Simulation summary

HSE06 gives O_i near the a-Al2O3/bixbyite In2O3(001) interface (interface 2, depth 0.4 Å into a-Al2O3, CN(Al) = 2 and CN(In) = 1 for charge +2, CN(Al) = 4 for charge -2) (remark: one site in one model; a metastable level; the defect moves or rebonds away from this site; its depth differs with its charge; this method missed its lab check; includes rebonding) a vertical level above valence band of bixbyite In2O3 (charge -2 to -1) of 0.59 eV, an energy gained by relaxing the defect in charge state -1 from the geometry of charge state -2 of 1.74 eV and a mass-weighted displacement ΔQ between charge states -1 and -2 of 13.8 amu^½ Å.